Calculated properties

r2SCAN ΔSCF on r2SCAN+rVV10 geometries run on hydroxylated wurtzite ZnO(0001) (5.6 bridging OH/nm²), surface Zn atom (bonded to 3 O, and to Br of the adsorbate; 1.1 Å below the adsorbate-free surface's top heavy atom; one of 2 alike) beside the adsorbed product of the step O-H* + SnBr4 → O-SnBr3* + HBr, 0.92 nm⁻² coverage (remark: its lab check passed, but had no case like this; the slab has an unscreened polarization field; the slab's own field lowers the top's lines by roughly 0.2 eV against the substrate's; its calibration, in a metal, may not carry over; the product may have lower forms) finished: Zn 2p3/2 core ionization energy (relative to the vacuum level of the surface with no adsorbate, calibrated using one experimental peak) = 1024.53 eV
r2SCAN ΔSCF on r2SCAN+rVV10 geometries run on hydrogen-passivated Ge(100)-2×1 surface with a single H on every dimer atom, Zn atom (in C2H5Zn; bonded to C, and to Ge of the surface) of the adsorbed product of the step Ge-H* + ZnEt2 → Ge-ZnEt* + C2H6, 0.78 nm⁻² coverage (remark: its lab check passed, but had no case like this; its calibration, in a metal, may not carry over; the product may have lower forms) finished: Zn 2p3/2 core ionization energy (relative to the vacuum level of the surface with no adsorbate, calibrated using one experimental peak) = 1027.06 eV
r2SCAN ΔSCF on r2SCAN+rVV10 geometries run on TiN(111) covered by 2/3 ML O + 1/3 ML OH, both on the N sites that continue the bulk lattice, Zn atom (in C2H5Zn; bonded to C, and to 3 O of the surface) of the adsorbed product of the step O-H* + ZnEt2 → O-ZnEt* + C2H6, 1.08 nm⁻² coverage (remark: its lab check passed, but had no case like this; an idealized termination; its calibration, in a metal, may not carry over; the product may have lower forms) finished: BE(Zn 2p3/2) relative to the Fermi edge with single-line experimental calibration = 1022.41 eV
r2SCAN ΔSCF on r2SCAN+rVV10 geometries run on clean (110) surface of copper, Zn atom (in C2H5Zn; bonded to C, and to 5 Cu of the surface) of the adsorbed product of the step ZnEt2 → ZnEt* + Et*, 0.93 nm⁻² coverage (remark: its lab check passed, but had no case like this; its calibration, in a metal, may not carry over; the product may have lower forms) finished: BE(Zn 2p3/2) relative to the Fermi edge with single-line experimental calibration = 1021.04 eV